Calculated properties

1. cesium mercury uranium bromide CsHgUBr6 (P-31c): r2SCAN+U Br quadrupolar coupling constant C_Q (absolute value) 88.8 MHz, highest nuclear quadrupole resonance frequency of bromine 45.2 MHz
2. AgAu6Zn4 (I-42m): r2SCAN formation enthalpy -0.10 eV/atom
3. C48H26S2 (C2): r2SCAN+rVV10 E_hull 275 meV atom⁻¹, E_coh per atom 5.58 eV/atom, mass density 1.32 g/cm^3
4. ScNiPdZn (F-43m): r2SCAN elastic tensor component C11 139 GPa, elastic tensor component C12 134 GPa, elastic tensor component C44 57.0 GPa